the Pd<sub>3</sub>Ge(010) surface (Pnma, No. 62) (thickness t = 7.8 Å) was studied in hybrid DFT (HSE06), where its work function equals 4.3 eV.